Mg4S2SeTe in Cm was studied in PBEsol+D3(BJ), where its energy of formation equals -1.22 eV per atom. Within HSE06, LaPtGe2Sn in I4mm, No. 107 is found to have an energy of formation of -0.78 eV per atom. Within MS-PBEl, YPtAuAg in I-4m2, No. 119 (-0.5% axial strain in the [001] direction) is found to have a density of states within about 0.2 eV of the Fermi level of 0.404 states/eV per atom, a mean Fermi velocity of 5.452 10⁵ m/s, an energy relative to the unstrained cell of 0.176 meV/atom and a uniaxial stress, positive in tension of -0.515 GPa. HgZnSn2Bi4 in I-4, No. 82 was studied in r²SCAN (remark: without LO-TO splitting), where its top optical phonon equals 158 cm⁻¹. Within WC, half-Heusler TaIrGe is found to have a calculated smallest direct gap of 1.601 eV. Within r²SCAN, MgAu2Se4 in I41/a is found to have a lowest optical phonon at the zone centre (negative if imaginary) of -27.94 cm⁻¹. Within SOGGA11, Na2YBiSe4 in P2/m, No. 10 is found to have a lowest optical phonon at the zone centre (negative if imaginary) of -90.36 cm⁻¹. In4Ni4Bi3Sb in P-43m, No. 215 was studied in PBEsol+DMFT, where its largest lasting moment of a d shell in the paramagnet equals 0.032 μB, its largest instantaneous moment of a d shell equals 0.931 μB and its mass enhancement of the quasiparticles equals 1.173. Within rVV10, HRhS2 in Pmn2_1, No. 31 (+2% (010) biaxial strain, out-of-plane dimension fixed) (remark: without LO-TO splitting) is found to have a top optical phonon of 2495 cm⁻¹. VGaO3 in R-3, No. 148 was studied in CHGNet 0.3.0 (machine-learned potential) (remark: doubtful: the cell is unstable against strain in DFT), where its elastic constant C44 equals 37.15 GPa, its Poisson's ratio (Hill average) equals 0.383, its longitudinal speed of sound in a polycrystal equals 6.336 km/s, its transverse speed of sound in a polycrystal equals 2.761 km/s and its elastic Debye temperature equals 425.3 K. NiCuTe in F-43m, No. 216 (biaxially strained by -2% in the (001) plane) was studied in PBEsol (remark: without LO-TO splitting), where its top optical phonon equals 234 cm⁻¹. VMoF6 in R-3, No. 148 (+1.5% axial strain in the [11-20] direction) was studied in r²SCAN, where its largest spin moment on one atom equals 1.924 μB, its energy relative to the unstrained cell equals 0.304 meV/atom and its uniaxial stress, positive in tension equals 0.507 GPa. Within r²SCAN, Rb3RhH6 in Fm-3m, No. 225 (-0.8% axial strain in the [110] direction) is found to have a volume of 16.4 Å³ per atom. AgSbTe in C2/c, No. 15 was studied in PBEsol (remark: without LO-TO splitting), where its top optical phonon equals 174 cm⁻¹. Within PET-OMAD-S (machine-learned potential), CuSiBiS in R3m is found to have a lowest optical phonon at the zone centre (negative if imaginary) of 42.47 cm⁻¹, a mean lattice thermal conductivity at 300 K of 4.909 W/(m K), a lattice thermal conductivity across the c axis at 300 K of 6.131 W/(m K), a lattice thermal conductivity along the c axis at 300 K of 2.467 W/(m K) and a mean lattice thermal conductivity at 300 K with a single isotope of each element of 4.940 W/(m K). Sc2YN3 in Cmcm was studied in PBEsol, where its bulk modulus equals 193 GPa. CaCu2Sn in P4/mmm, No. 123 was studied in r²SCAN, where its density of states within about 0.2 eV of the Fermi level equals 0.403 states/eV per atom, its mean Fermi velocity equals 8.308 10⁵ m/s, its Drude plasma energy (mean over directions) equals 7.226 eV, its Drude plasma energy (in the basal plane) equals 5.855 eV, its Drude plasma energy (along c) equals 9.385 eV and its resistivity times mean free path, ρλ (mean over directions) equals 9.392 10⁻¹⁶ Ω m². Within r²SCAN, CrAs2 in P-6m2, No. 187 is found to have a volume of 17.1 Å³ per atom. Ti3O in R-3c was studied in LDA, where its density of states within about 0.2 eV of the Fermi level equals 0.545 states/eV per atom. As measured, unstrained GaS (hexagonal layered, P63/mmc) has a smallest direct gap of 3.1 eV. Within r2SCAN+rVV10, beta-GaS in P63/mmc (-2.25% uniaxial strain along [0001]) is found to have a calculated smallest direct gap of 2.014 eV. Within LDA+SOC, Fe3CoSn8 in P422 (remark: doubtful) is found to have a density of states within about 0.4 eV of the Fermi level of 0.756 states/eV per atom, a largest spin moment on one atom of 1.829 μB and a largest orbital moment on one atom, in size of 0.126 μB. Within AFQMC, In2Al2As3Sb in Amm2, No. 38 is found to have a cohesive energy of 3.385 eV/atom. Within r2SCAN0, Cd6SSe4Te in P3m1, No. 156 is found to have a calculated smallest direct gap of 1.740 eV. Within r²SCAN, Hf2MgN in Cmcm (on the lattice of Hf2ZnN) is found to have a lowest optical phonon at the zone centre (negative if imaginary) of 92.31 cm⁻¹. Within SevenNet-0 (machine-learned potential), Al3InS4Se2 in Cm is found to have an energy of formation of -0.89 eV per atom. Within PBEsol, Ge3Si in P-4m2, No. 115 (at p = 6 GPa) is found to have a calculated smallest direct gap of 0.495 eV. Within LDA, SrLu2S2H4 in I4/mmm, No. 139 (+1% axial strain in the [100] direction) is found to have a volume of 13.8 Å³ per atom. In2Ga3N4Sb in R3m, No. 160 was studied in PBEsol, where its energy of formation equals -0.06 eV per atom. Within HSE03, ZnSiF6 in R-3, No. 148 is found to have a calculated band gap of 8.22 eV. TaP in I41md (-3.6% uniaxial strain along [001], other dimensions held) was studied in PBEsol, where its lowest optical phonon at the zone centre (negative if imaginary) equals 151.2 cm⁻¹. Within LDA, full-Heusler Co2FeAl (-2.4% axial strain in the [001] direction) is found to have a volume of 10.7 Å³ per atom. Within HSE06, Ta5Rh in C2/m, No. 12 is found to have a density of states within about 0.2 eV of the Fermi level of 0.459 states/eV per atom.